DFT results

B2GP-PLYP-D3(BJ)//ωB97X-D3(BJ) predicts that dissociative electron attachment to gas-phase HNO₃ yielding H⁻ and NO₃ (parent molecule: nitric acid) (remark: not checked against measurements) has a thermochemical threshold energy at 0 K of 3.80 eV. ωB97M-V//ωB97X-D3(BJ) predicts that the gas-phase dissociative electron attachment e⁻ + GeCl2(PMe3) → GeCl(PMe3)⁻ + Cl (remark: not checked against measurements) has a thermochemical threshold energy at 0 K of 3.51 eV. CCSD(T)//ωB97X-D3(BJ) predicts that the PH₂⁻ + F dissociation channel of electron attachment to an isolated PH₂F molecule (remark: not checked against measurements) has a thermochemical threshold energy at 0 K of 3.49 eV. ωB97M-V//ωB97X-D3(BJ) predicts that the gas-phase dissociative ionization e⁻ + TaEtCl → TaEt + Cl⁺ + 2 e⁻ (remark: not checked against measurements; a ground state's spin is unsure) has a thermochemical threshold energy at 0 K of 18.18 eV. CCSD(T)//ωB97X-D3(BJ) gives the gas-phase dissociative electron attachment e⁻ + ReF2 → ReF⁻ + F (remark: not checked against measurements) a thermochemical threshold energy at 0 K of 4.01 eV. B2GP-PLYP-D3(BJ)//ωB97X-D3(BJ) predicts that the reaction WO₂(NH₂)(g) + e⁻ → WO₂(g) + NH₂⁻(g) (remark: not checked against measurements) has a thermochemical threshold energy at 0 K of 4.01 eV. ωB97M-V//ωB97X-D3(BJ) predicts that the formation of the CF₃⁺/C₆F₅⁻ ion pair in electron collisions with free C₇F₈ molecules (parent molecule: octafluorotoluene) (remark: not checked against measurements) has a thermochemical threshold energy at 0 K of 10.39 eV. r²SCAN-D4//ωB97X-D3(BJ) predicts that the gas-phase ion-pair formation e⁻ + BBrI2 → BBrI⁺ + I⁻ + e⁻ (remark: not checked against measurements) has a thermochemical threshold energy at 0 K of 7.28 eV.